Simulation summary

crystal  symmetry  system  theory  adsorption energy of CO by HSE06+D4 [eV]
GeSiTe3  P-31m, trigonal  (0001)-oriented surface  the study of adsorption in HSE06+D4 (starting from r²SCAN+rVV10's structures)  -0.14
HgZnSe2  P-4m2, tetragonal  (0 0 1)-oriented surface  the study of adsorption in HSE06+D4 (starting from r²SCAN+rVV10's structures)  -0.18
CsNdS2  P63/mmc  (0001) surface  the study of adsorption in HSE06+D4 (starting from r²SCAN+rVV10's structures)  -0.39
Rb2NaMoCl6  Fm-3m, cubic  (1 1 0)-oriented surface  the study of adsorption in HSE06+D4 (starting from r²SCAN's structures)  -0.25
Cd2Si2AsP3  C2, monoclinic  (3 0 -1)-oriented surface, slab: large  the study of adsorption in HSE06+D4 (starting from r²SCAN's structures)  -0.47
Ga2GeS  I-42d, tetragonal  (1 1 0)-oriented surface  the study of adsorption in HSE06+D4 (starting from r²SCAN+rVV10's structures)  -0.39
Ge3Te4  R-3m, rhombohedral  (0001)-oriented surface, slab: large  the study of adsorption in HSE06+D4 (starting from r²SCAN+rVV10's structures)  -0.12
Y5CuTe4  I4/m  (001) surface  the study of adsorption in HSE06+D4 (starting from r²SCAN's structures)  -2.16